Calculated properties

FePt2Cu (space group P4/mmm), (101) surface by DFT-r2SCAN -> surface energy σ 2.1 J/m²
La1 S6 Sb3 (space group P21/m) by r2SCAN+D4 -> incompressibility 31 GPa
CdBeSe2 (space group Pna21) by r2SCAN+rVV10 -> ρ 5.27 g/cm^3, E_hull (compound itself excluded from the hull) 20 meV atom⁻¹, crystal binding energy relative to isolated atoms 3.46 eV atom⁻¹
Zr-Ag-Ga compound Zr7AgGa2 (space group P4/mmm) by DFT-PBEsol -> ρ 7.49 g/cm^3, E_hull (compound itself excluded from the hull) 13 meV atom⁻¹, density of states at the Fermi level 0.81 per eV per atom
ZrNi5 (space group P6/mmm) by DFT-r2SCAN -> mean energy for a set of vacant lattice sites 1.75 eV
Ba2 Na2 O6 (space group C2/m) by DFT-r2SCAN -> heat of formation -1.7 eV atom⁻¹
Pd-Ag compound Pd4Ag5 (space group I4/mmm) by DFT-r2SCAN -> cell volume per atom 16 Å^3/atom
(100) Al1 Ge1 Nb3 Si2 Zr2 surface (space group P21) by DFT-r2SCAN (remark: on (100), next to Nb and Zr) -> DFT-r2SCAN reaction barrier for CH4 dissociation from the adsorbed molecular precursor 0.91 eV, dissociative adsorption barrier of gas-phase CH4 (r2SCAN) 0.77 eV, r²SCAN co-adsorption energy of adjacent CH4 fragments -0.35 eV, TS energy for CH4 bond scission calculated with the r2SCAN meta-GGA 0.77 eV
Sb7 Te1 (space group P3m1) by DFT (LDA) -> incompressibility 30 GPa
La-Tl compound La3Tl (space group Pm-3n) by DFT (LDA) -> net magnetization 0.0 Bohr magnetons per atom
Ag1 In1 O7 P2 (space group P21/c), substitutional silicon impurity at the phosphorus site by r2SCAN, against HSE06's band edges -> min(ET − EV, EC − ET) for the deepest defect level 1.86 eV, acceptor transition level relative to the valence band maximum 1.86 eV, classical carrier capture barrier ΔEb 0.60 eV, E_peak of the acceptor emission 1.59 eV
LuY2CuO6 (space group P2/c) by DFT-r2SCAN -> G 71 GPa, elastic modulus 186 GPa
V-Os-Ir-Zn compound VOsIrZn (space group F-43m), temperature: 1600 by PET-MAD, by classical dynamics -> mean linear thermal expansion coefficient from 300 to 1600 K by molecular dynamics with a universal interatomic potential 9.0 10⁻⁶/K
B26 Li1 N26 (space group R-3) by r2SCAN+D4 -> ρ 2.33 g/cm^3, E_hull (compound itself excluded from the hull) 38 meV atom⁻¹, density of states at the Fermi level 0.10 per eV per atom
zinc hafnium nitride ZnHfN2 (space group C2/m) by DFT-r2SCAN -> heat of formation -1.1 eV atom⁻¹
Co2SiP (space group C2/m), (31-1) surface, no spin by DFT-r2SCAN -> electron work function 4.8 eV